Calculated properties

| crystal | space group | system | functional | remark | result |
|---|---|---|---|---|---|
| free-standing slab model of the anatase (I41/amd) TiO2 (101) surface containing 6 cation layers | - | p(2×1), clean surfaces, 1 Ce on Ti sites per 39 Å², dopants one cation layer below the surface | PBEsol on r2SCAN+rVV10 geometries | the same calculation in r2SCAN+rVV10 missed its lab check | segregation energy from the film's middle (negative if favorable) -0.080 eV per Ce |
| ScAl | Pm-3m | Ar trapped at a vacancy of Sc, Ar next to 8 Al and 6 Sc, including the vacancy's formation, Ar taken from Ar gas, removed Sc referred to the pure element | r2SCAN+rVV10 on rescaled r2SCAN geometries | not checked against measurements | solution energy (without zero-point energy) 4.92 eV; solution energy (with zero-point energy from r2SCAN) 4.95 eV |
| hexagonal La2O3 | - | nearest-neighbor Hf_La–Zr_La pair, charge +1, spin 1/2, about Cs symmetry, nucleus: La with 7 O at 2.39 to 2.83 Å, 5.09 Å from the atom with the most spin | DD-PBE0 on HSE06 geometries | this charge is never the stable one; the isotropic part lacks core polarization | isotropic ¹³⁹La hyperfine coupling a -10.6 MHz; axial ¹³⁹La hyperfine coupling b (A∥ = a + 2b) 2.39 MHz |
| bare W(110) | - | C atom (in CH3; bonded to 3 H, and to 3 W of the surface) of the adsorbed product of the step InMe3 → InMe2* + Me*, coverage 0.88 per nm² | r2SCAN on r2SCAN+rVV10 geometries | the product may have lower forms | Bader charge of C (ground state) -0.66 e; Bader charge of C (with the core hole, counting its charge) -1.32 e; adsorbate's gain of Bader electrons with the core hole (which overstates the charge transfer) 0.67 |
| amorphous InGaO_x (In/Ga = 2/1) | - | O atom (bonded to 3 In and 1 Ga; 3.10 Å from the defect) at interstitial H (charge -1; as a hydroxyl; nearest metals Ga at 2.4 Å, In at 2.5 Å, In at 2.7 Å, In at 2.9 Å and In at 3.0 Å) | HSE06 on r2SCAN geometries | such values missed their lab check; a learned potential made the glass; the structure isn't a minimum in HSE06; it may ionize in a larger cell; metals trap two of the electrons, and in HSE06 such forms are almost never as stable as charge +1 | quadrupole coupling C_Q of ¹⁷O 1.92 MHz |
| bare β-Ga2O3(010) | - | etch step CH3F(g) → CH3 (on 1 O) + F (on 2 Ga), with the surface's Ga-O parted (CH3F breaking its C-F bond), 1.37 nm² cell | HSE06-D3(BJ)//r2SCAN+rVV10 | not checked against measurements; the surface is metastable, as it has a lower form | activation barrier (from the adsorbed state) 1.67 eV; transition-state energy (relative to the separated reactants) 0.92 eV; reverse barrier 2.89 eV |
| bare Re(0001) | - | ordered monolayer of the amine C12H27N (R-NH2 → RNH2*, R = dodecyl) | BEEF-vdW on rev-vdW-DF2 geometries | not checked against measurements; a small difference, which magnifies errors | reaction energy per added molecule (on going from 3.81 to 4.36 per nm², negative if favourable) -1.0 eV; reaction energy per added molecule (on going from 4.36 to 5.08 per nm², negative if favourable) -0.2 eV |
| oxygen-vacancy–sulfur complex near the amorphous SiO2/amorphous InGaZnO4 interface (model no. 2) | - | 0.4 Å into the a-SiO2 from interface 1 | HSE06 | one site in one model; the defect moves or rebonds away from this site; includes a wider rearrangement of the stack; this method missed its lab check | transition level above valence band of amorphous InGaZnO4 (+3/+2) 0.96 eV |
| 2×1-reconstructed Si(100) surface with each dimer atom capped by a single hydrogen atom | - | reaction Si-H* + SiH2(NMe2)2 → Si-SiH2(NMe2)* + HNMe2 (ligand exchange on a hydrogen-ended surface), slab area 1.18 nm² per cell | HSE06-D3(BJ)//r2SCAN+rVV10 with a CCSD(T) cluster correction | not checked against measurements; a higher saddle may lie on the way | activation barrier (from the adsorbed state) 1.11 eV; transition-state energy (relative to the separated reactants) 0.49 eV; reverse barrier (from an intermediate) 0.38 eV |
| adsorbate-free Ti(0001) | - | C atom (in C4H10NSi; bonded to 2 H and Si, and to 3 Ti of the surface) of reacted SiMe2(NMe2)2 (split into C4H10NSi (on Ti), 2 × H (on Ti) and C2H6N (on Ti)), coverage = 0.84/nm2 | PBEsol ΔSCF on r2SCAN+rVV10 geometries | its lab check passed, but had no case like this; other products may be lower | core-level C 1s binding energy (from the Fermi level, calibrated to one measured line) 283.88 eV |
| alpha-quartz SiO2 | - | Hg_Si, charge -1, spin 1/2, about C2 symmetry, nucleus: Si with 4 O at 1.59 to 1.63 Å, 3.21 Å from the atom with the most spin, mean of 2 alike | DD-PBE0 on HSE06 geometries | the isotropic part lacks core polarization | isotropic ²⁹Si hyperfine coupling a 7.80 MHz; axial ²⁹Si hyperfine coupling b (A∥ = a + 2b) -0.75 MHz |
| ferroelectric orthorhombic HfO2 | - | Sr_Hf, M_tot = 1 μ_B at q = -1, M_tot = 0 μ_B at q = -2 | DD-r2SCAN | one charge is never the lowest (negative U); such values missed their lab check | vertical emission energy if radiative (electron capture at charge -1) 3.70 eV; vertical photoionization energy (hole release from charge -1) 3.18 eV |
| an O vacancy near the interface of SiO2 on Si(001) (model 2) | - | 1.4 Å into the Si from interface 1, total charge 0, reaction: Si-Si + HCl → Si-Cl + H-Si | RPBE | one path at one site in one model; may include a change elsewhere in the stack; not checked against measurements | energy of the initial state relative to the neutral site alone and HCl in the gas 0.53 eV; energy of the transition state relative to the neutral site alone and HCl in the gas 2.03 eV; energy of the final state relative to the neutral site alone and HCl in the gas 0.73 eV |
| BN | P63mc | wurtzite structure, in tension along [2-1-10], other stresses relaxed | r²SCAN | past the first instability in r2SCAN | lowest phonon frequency (over a small supercell's wavevectors without the translations, negative if imaginary, at 17.5% tensile strain) 5.86 THz |
| AlN(10-10), with one NH2 on each top Al and one H on each top N | - | band of the Al-N stretch of NH2 bonded to Al (mixed with the motion of the slab's own bonds; 5 modes per cell) at the reacting site before the step N-H* + N-Hf(NH2)3* → (N)2Hf(NH2)2* + NH3 (earlier: HfCl4 binds at N-H and loses Cl as HCl, then NH3 replaces the grafted group's Cl with NH2, releasing HCl (three times)), 0.9 nm² cell | r2SCAN+rVV10 | not checked against measurements | infrared intensity (per cell, field normal to the surface) 88 km/mol |
| cubic indium antimonide InSb | #216 | fully relaxed (111)[11-2] shear deformation | r²SCAN | - | stiffness of the softest long-wavelength acoustic wave (at 28% shear strain) 2.5 GPa |
| (110) facet of CuCl | - | ligand transfer Cl* + Hdmae → dmae* + HCl (dmae = 2-dimethylaminoethoxide), which hands dmae to a top Cu atom (originally bonded to 3 Cl), 1.60 nm^2 surface supercell | RPBE//r2SCAN+rVV10 | r2SCAN+rVV10 missed its lab check on barriers; a bond has opened before the start, over an unknown barrier; a lower path may exist; other bonds change too; the saddle may be that of another motion; the whole slab distorted, so it may not be the real surface | activation barrier (from the adsorbed state) 1.83 eV |
| gaseous ZrCl3(NHtBu) | - | name: (tert-butylamido)trichlorozirconium | G0W0@ωB97X-D3(BJ)//ωB97X-D3(BJ) | not checked against measurements | binding energy of occupied level 1 (counted from the highest, with levels of like energy grouped) 9.7 eV; binding energy of occupied level 2 (counted from the highest, with levels of like energy grouped) 11.5 eV; binding energy of occupied level 3 (counted from the highest, with levels of like energy grouped) 11.8 eV; binding energy of occupied level 4 (counted from the highest, with levels of like energy grouped) 11.8 eV; binding energy of occupied level 5 (counted from the highest, with levels of like energy grouped) 12.2 eV; binding energy of occupied level 6 (counted from the highest, with levels of like energy grouped) 12.3 eV |
| β-Si3N4 (0001) slab with 6.0 surface NH2 and 6.0 surface NH per square nanometer | - | etch step (*N)2(*NH)Si(NH2) + HBr(g) → (*N)2(*NH)SiBr + NH3(g) (HBr replacing NH2), 1.50 nm^2 surface supercell | r2SCAN+rVV10 | the saddle covers only a later part of the step | zero-point correction to the activation barrier (from the adsorbed state) -0.01 eV |
| hexagonal vanadium aluminum carbide V2AlC | #194 | Pt_V | optB86b-vdW on r2SCAN geometries | not checked against measurements | solution energy (against bulk Pt and bulk V) 1.77 eV |
| amorphous In-Ga oxide (In:Ga = 3:1) | - | O atom (bonded to 4 In; 3.56 Å from the defect) (the lower in shift of 2 such) at an O vacancy (charge 0; the missing O was bonded to 2 In and 1 Ga; nearest metals In at 1.9 Å, In at 2.1 Å, Ga at 2.1 Å, In at 3.4 Å and In at 3.5 Å) | r²SCAN | not checked against measurements; a learned potential made the glass; it may ionize in a larger cell; with the core hole its sign may differ | initial-state O 1s binding-energy shift (relative to its element's mean in the defect-free film) -0.35 eV; initial-state O 1s binding-energy shift (relative to the same atom without the defect) -0.14 eV |
| gaseous MgCpCl | - | name: chloro(cyclopentadienyl)magnesium | binary-encounter-Bethe (BEB) theory on G0W0 levels//ωB97X-D3(BJ) | not checked against measurements | total electron-impact ionization cross section at 10 eV 0.208 Å²; total electron-impact ionization cross section at 12 eV 1.11 Å²; total electron-impact ionization cross section at 15 eV 3.35 Å²; total electron-impact ionization cross section at 20 eV 7.34 Å²; total electron-impact ionization cross section at 30 eV 12.9 Å²; total electron-impact ionization cross section at 50 eV 17.0 Å² |
| the reaction cyclo[CH(O)CHCHCHCH]* → cyclo[CCHCH(O)CHCH]* + H* on Rh(100) | - | - | RPBE//rev-vdW-DF2 | - | activation barrier from the adsorbed reactant 1.03 eV |
| 4H-SiC | - | nearest-neighbor Be_Si–F_C pair, ground-state configuration in each charge state | DD-r2SCAN | not checked against measurements | relaxation volume (charge -1, Fermi level at the valence band top) 2.3 Å³; relaxation volume (charge -1, Fermi level at the conduction band bottom) 1.9 Å³; slope of the formation energy with tensile biaxial strain in the (001) plane (charge -1, Fermi level at the valence band top) 59 meV/%; slope of the formation energy with tensile strain under uniaxial stress along [100] (charge -1, Fermi level at the valence band top, minimum over orientations) -42 meV/%; slope of the formation energy with tensile strain under uniaxial stress along [100] (charge -1, Fermi level at the valence band top, maximum over orientations) 153 meV/% |